DFT results

TbInTa2O8 (space group P2) by r2SCAN => k²_max (thickness-shear mode) 45.7 %
Na5PS4Br2 (space group #38) by r2SCAN+rVV10 => k²_max (thickness-shear mode) 72.9 %
HoCuSnCl6 (space group #146) by PBEsol => k²_max (thickness-shear mode) 4.1 %, largest transverse piezoelectric stress coefficient e31,f of a film clamped in plane 0.22 C/m2, largest ratio of the squared effective piezoelectric coefficient e31,f to the absolute permittivity 0.4 GPa
Na7(HPO4)2(PO4) (space group #7) by r2SCAN => k²_max (thickness-shear mode) 13.9 %, largest transverse piezoelectric stress coefficient e31,f of a film clamped in plane 0.46 C/m2, largest ratio of the squared effective piezoelectric coefficient e31,f to the absolute permittivity 3.5 GPa